PaTaO5 (Pma2) / PBEsol / volume: 14.2 A^3/atom
Co3GeSi2 (P21) / r2SCAN / volume: 11.0 A^3/atom
monoclinic LaPtAu (C2/m, No. 12) / r²SCAN+rVV10 / volume: 22.5 A^3/atom
hexagonal CeNi3Cu2 (P6/mmm, No. 191) / r2SCAN / volume: 14.1 A^3/atom